Calculated properties

crystal; symmetry; theory; remark; result
cubic GeTiO3; -; GW (G0W0@PBE); doubtful: the step to a band edge, which was taken from another method's bands, may not hold here; calculated VBM–CBM gap 3.0 eV
HfWCN; P3m1, #156; PET-OMAD-S (machine-learned potential); -; formation energy per atom -0.7 eV/atom